Calculated properties

According to RPBE, BiIn₃Se₂(1 1 2) surface [I4/mmm, tetragonal] has an E_surf of 0.11 J/m^2. According to r2SCAN+rVV10, Nb₆FeRh(2 1 0) surface [Pm-3, cubic] has an E_surf of 2.93 J/m^2. At the r2SCAN level, YAlSe₃(2 2 -1) surface [P2₁/c, monoclinic] shows an E_surf of 0.48 J/m^2. According to r2SCAN, the (001) surface of Sc7In8AlSe16 [C2/m] (remark: may be polar) has an E_surf of 0.40 J/m^2. At the r2SCAN+rVV10 level, the (100) surface of Tl3NbTe4 [I-43m] shows an E_surf of 0.27 J/m^2. At the r2SCAN level, Ba₃Al₂P₄(1 1 1) surface [Pnma, orthorhombic] shows an E_surf of 0.66 J/m^2. At the r2SCAN level, CaSiF₆(1 0 0) surface [Fm-3m, cubic] shows an E_surf of 0.40 J/m^2. At the r2SCAN level, Fe₄Ir(1 3 0) surface [I4/m, tetragonal] shows an E_surf of 2.69 J/m^2. According to r2SCAN, Mg₄Ag₂Ga₅(0 1 0) surface [P2/m, monoclinic] has an E_surf of 0.80 J/m^2. At the r2SCAN level, the (110) surface of CoIn4 [P4/mmm] (no spin) shows an E_surf of 0.88 J/m^2. According to r2SCAN, SrMg₈Zn₄(3 2 1) surface [I4/mmm, tetragonal] has an E_surf of 0.85 J/m^2. According to r2SCAN, La₂Ir₂Ga(1 1 -1) surface [C2/c, monoclinic] has an E_surf of 1.00 J/m^2.